Simulation summary

Ba₂CN₂H₂ (P-3m1) was studied in GGA-PBEsol, where its C33 equals 70.73 GPa, its C44 equals 2.92 GPa, its VRH Poisson's ratio equals 0.399, its aggregate compressional wave velocity V_P equals 3.789 km/s, its transverse sound velocity v_t of the polycrystalline aggregate equals 1.554 km/s and its θ_D from elastic constants equals 192.7 K.
MgIn₂P₂ (P6₃/mmc) was studied in GGA-PBEsol, where its C33 equals 127.5 GPa, its C44 equals 25.15 GPa, its VRH Poisson's ratio equals 0.274, its aggregate compressional wave velocity V_P equals 4.758 km/s, its transverse sound velocity v_t of the polycrystalline aggregate equals 2.656 km/s and its θ_D from elastic constants equals 312.2 K.
Within r²SCAN, AlPd₆Te (P4/mmm) (on the lattice of ScPd6Te) is found to have a C33 of 161.2 GPa, a C44 of 35.90 GPa, a VRH Poisson's ratio of 0.375, an aggregate compressional wave velocity V_P of 4.167 km/s, a transverse sound velocity v_t of the polycrystalline aggregate of 1.865 km/s and a θ_D from elastic constants of 247.7 K.
YSc2GaC (P4/mmm) was studied in GGA-PBEsol, where its C33 equals 226.8 GPa, its C44 equals 67.18 GPa, its VRH Poisson's ratio equals 0.182, its aggregate compressional wave velocity V_P equals 6.713 km/s, its transverse sound velocity v_t of the polycrystalline aggregate equals 4.186 km/s and its θ_D from elastic constants equals 514.4 K.
ScInSe₃ (R3m) (on the lattice of YInSe3) was studied in r2SCAN+D3(BJ), where its C33 equals 21.76 GPa, its C44 equals 9.42 GPa and its VRH Poisson's ratio equals 0.199.
Within r²SCAN, MoPt₃Si₅ (P3m1) is found to have a C33 of 259.6 GPa, a C44 of 34.23 GPa, a VRH Poisson's ratio of 0.405, an aggregate compressional wave velocity V_P of 4.844 km/s, a transverse sound velocity v_t of the polycrystalline aggregate of 1.935 km/s and a θ_D from elastic constants of 257.6 K.
Pt₄Zn₃Al (I4/mmm) was studied in HSEsol, where its C33 equals 278.7 GPa, its C44 equals 88.38 GPa, its VRH Poisson's ratio equals 0.316, its aggregate compressional wave velocity V_P equals 4.662 km/s, its transverse sound velocity v_t of the polycrystalline aggregate equals 2.418 km/s and its θ_D from elastic constants equals 335.1 K.
TaNbS4 (R3m) was studied in r2SCAN+D3(BJ), where its C33 equals 51.89 GPa, its C44 equals 14.82 GPa and its VRH Poisson's ratio equals 0.228.